Simulation summary

[RPBE//rev-vdW-DF2] dissociation step *HCOOH → *HCO + *OH on O/Mo(110) with 10.7 O atoms per nm² already on the surface, surface cell area 1.12 nm² (remark: the layer has a lower arrangement that the search missed; the barrier may be far too high, as the path may not begin at the reactant's lowest pose; counts from the reactant's rearranged layer; the top may be too high, as its layer is in a higher form than the reactant's): reverse activation barrier from the separately adsorbed products = 2.34 eV, energy of the transition state less that on the clean surface, both relative to the gas = 1.47 eV